Simulation summary

* Mg2SnF6 (P-31m): r²SCAN volume per atom 13.5 A^3/atom
* Sc4Ir2Si (R-3m): r²SCAN volume per atom 18.8 A^3/atom
* Ba₂Pd₆AgSb (C2/m): r²SCAN volume per atom 23.3 A^3/atom
* Sc₄C₂S (Cmcm): r²SCAN volume per atom 15.5 A^3/atom
* MgV₂Ni₉ (P4/mmm): r²SCAN volume per atom 11.1 A^3/atom
* Pt2CuSn4 (R-3m): r²SCAN volume per atom 20.9 A^3/atom
* Rb₂CaZn₂O₄ (C2/m): r²SCAN volume per atom 16.2 A^3/atom
* RbHgMnBr₅ (C2/c): r2SCAN+U+rVV10 volume per atom 33.2 A^3/atom